First-principles data

* monoclinic SnZn6Ag6 [C2/m, No. 12], magnesium substituting for zinc (site 1 of 2), 1 out of 12: r²SCAN electronic DOS in a window of about ±0.4 eV centered on the Fermi energy 0.249 states/eV per atom
* EuHgPb [P63mc], (10-10) surface, 8.6 Å film: HSEsol total magnetic moment per atom 2.4 μB per atom
* tetragonal Al4Ag3MgSr2 [P-4m2, No. 115]: v2-sregTM electronic DOS in a window of about ±0.4 eV centered on the Fermi energy 0.527 states/eV per atom
* rhombohedral HfZn2SiO6 [R3, No. 146]: MACE-MPA-0 (machine-learned potential) V/N 10 Å^3/atom
* hexagonal IrSr3N3 [P6_3/m, No. 176], neutral iridium interstitial, 28-atom cell, chemical potentials of the pure elements: r²SCAN formation enthalpy 2.0 eV
* trigonal Sn2Al3CoY3 [P31m, No. 157]: HSE electronic DOS in a window of about ±0.4 eV centered on the Fermi energy 0.255 states/eV per atom
* Ru2BaAs2, film with its surfaces parallel to the (101) planes, slab thickness of about 8 Å, surface indexed in the ordered cell: r²SCAN work function 4.2 eV
* tetragonal AuRb5O2Po [P4/mmm, No. 123], neutral rubidium monovacancy (10-fold site), 36-atom cell, chemical potentials of the pure elements: vdW-DF-cx (remark: doubtful: it includes the strain energy of another functional's geometry) formation enthalpy 2.4 eV
* triclinic In7As2Sb5 [P1, No. 1], cadmium substituting for indium (site 1 of 7), 1 out of 14: r2SCAN+rVV10 (remark: doubtful: it includes the strain energy of another functional's geometry) substitutional energy 0.7 eV
* Zr7C3N4 [C2/m]: r²SCAN a-axis lattice constant 5.684 Å, unit-cell parameter b 3.282 Å, lattice parameter c 18.86 Å
* tetragonal In8AgCa2 [P4/mmm, No. 123], neutral silver monovacancy, 44-atom host supercell: r²SCAN average outward movement of the atoms coordinating the defect site -0.162 Å, maximum change in position of a host atom 0.163 Å
* hexagonal cesium magnesium bromide [P6_3/mmc, No. 194], (10-10) face, 13.1 Å thick film: HISS (remark: doubtful: it includes the strain energy of another functional's geometry) E_surf 0.1 J/m²